GaN(0001) with every outermost Ga singly capped (OH:H2O = 3:1), after adsorptive uptake of 7.6 HCl nm⁻², surface unit cell of 1.05 nm²; r2SCAN+rVV10 (remark: a rebuilt layer, which a real surface needn't reach; from a provisional projection; the polar slab has an unscreened field; the starting surface has a lower form); ICOHP(Cl-Ga), mean for added Cl bonded to 1 Ga: -6.75 eV; average covalent bond order ICOBI between Cl and Ga for newly added Cl bonded to 1 Ga: 0.85